Q: What does rev-vdW-DF2 give for Cu3 adsorbed on CH$_{3}$-terminated α-cristobalite SiO$_{2}$(101) (4.9 Si-CH$_{3}$/nm²) (unreacted with the surface) (remark: the same calculation in r2SCAN+rVV10 missed its lab check; the flat form isn't level)?
A: The energy of the heaped or upright form less the flat-lying form is -0.28 eV.

Task: estimate the HSE06 hybrid DFT result for vacancy-assisted diffusion of substitutional C on O sites in corundum (Al$_{2}$O$_{3}$) (path: the lowest for long-range travel, charge 0) (remark: a rival form or path lies close; not checked against measurements).
Answer: pressure derivative of the migration barrier, dE_m/dP 3.9 Å^3, rate of change of the diffusion barrier with equibiaxial tensile strain in the (001) plane -393 meV/%, lowest (signed) strain coefficient of the migration energy among orientations, under uniaxial tension along [100] -244 meV/% and (∂E$_{m}$/∂ε)_max over orientations, uniaxial stress along [100], tension positive -1 meV/%

Task: estimate the ωB97M-V/SMD//B3LYP-D4 result for the first transition state in the aqueous cleavage of the Si-O bond of Si(OH)3-OSiF3 (a cluster model of SiO2) by acid hydrolysis with H3O⁺ (3 further explicit waters, etchant at 1 mol/L, associative path; at this point: Si-O forms).
Answer: WBI of the Si–O bond to the leaving group 0.61, central Si atomic charge (IAO) 1.93 e, charge of the departing O atom in the intrinsic atomic orbital basis -1.02 e and Wiberg bond index of the forming Si–O bond 0.19

Task: estimate the RPBE on r2SCAN geometries result for vacancy-mediated Mn diffusion in cubic TiC (space group Fm-3m) (on C's site, paired with a vacancy of C).
Answer: local magnetic moment on Mn in the most stable configuration 1.69 μB

Q: What does HSE06 hybrid DFT give for Mo$_{i}$ in m-HfO$_{2}$ (charge -1, spin 1/2, about C1 symmetry)?
A: The integrated spin density summed over all Hf sites is -0.08 electrons, the integrated spin density summed over all Mo sites is 0.91 electrons and the integrated spin density summed over all O sites is 0.17 electrons.

Q: What does HSE06 hybrid DFT give for a Si dangling bond (backed by three N) with added H near the interface of SiO2 on Si3N4 (model 2) (2.3 Å into the amorphous Si3N4 from interface 1) (remark: one site in one model; a lower structure may be missing; not checked against measurements)?
A: The passivation reaction energy at the midgap Fermi level of amorphous Si$_{3}$N$_{4}$, chemical potential set by H$_{2}$ molecules (negative if exothermic) is -1.78 eV.

Task: estimate the harmonic transition-state theory on r2SCAN+rVV10//rev-vdW-DF2 result for the dissociation of adsorbed cyclo[CH(SiH)CHCHCHCH] into adsorbed Cp and SiH on the Si-terminated TiSi(210) surface (lattice parameters b < c < a) (remark: the same calculation in rev-vdW-DF2 missed its lab check on barriers).
Answer: log10 k$_{fwd}$ (s⁻¹) at 200 °C 5.6, log10 k$_{fwd}$ (s⁻¹) at 300 °C 7.0, log10 k$_{fwd}$ (s⁻¹) at 400 °C 8.0 and log10 of the reverse rate constant in s⁻¹ at 300 °C, per site at unit coverages 5.0

Q: What does r2SCAN meta-GGA give for the (110) 180° DW in polar Pca21-phase Hf$_{0.75}$Zr$_{0.25}$O$_{2}$ (with the tetragonal pattern kept and the polar layers shifted by half a cell, cations ordered with one Zr in each 12-atom cell) (remark: not checked against measurements)?
A: The domain-wall energy is 388.1 mJ/m², the DW motion barrier for a uniform one-step displacement of the whole wall, O confined to its cation tetrahedron is 30.1 mJ/m² and the ΔP across the domain wall with O confined to its cation tetrahedron is 104.1 μC cm⁻².